DFT results

aqueous-phase [Zr(C3H4O3)(OH)2(H2O)3] (distorted pentagonal bipyramidal, singlet, ligand bound by 1 alcohol O and 1 carboxyl O; ligand, in any protonation state: L-lactate) was studied in ωB97M-V/SMD//B3LYP-D4 with no outer waters, where its HOMO energy equals -9.604 eV, its LUMO energy (may be a diffuse state) equals 0.583 eV, its continuum solvation energy equals -227.0 kJ/mol and its dipole moment equals 16.79 D.
gaseous IrCp(OH2) (name: aqua(cyclopentadienyl)iridium) was studied in ωB97M-V//ωB97X-D3(BJ) (remark: a ground state's spin is unsure), where its electronic energy of the singlet relative to the triplet equals 0.27 eV.
HCOOH* → CHOH* + O* on Ir(111) precovered with 11.6 F/nm² (A = 1.03 nm²) was studied in rev-vdW-DF2, where its O-C distance in the transition state (breaking bond) equals 1.91 Å, its magnitude of the transition state's imaginary frequency (rigid slab) equals 351 cm-1, its net Bader charge on the adsorbate in the transition state equals -0.29 e and its zero-point correction to the forward barrier equals -0.06 eV.
Within LDA, polar orthorhombic (Pca21) ZrO2 with Nb on 3.12% of the cation sites and N on 1.56% of the anion sites (stress-free, one quasi-random Zr31NbO63N cell) (remark: not checked against measurements) is found to have a lattice constant a of 5.211 Å, a lattice constant b of 5.011 Å and a lattice constant c of 5.029 Å.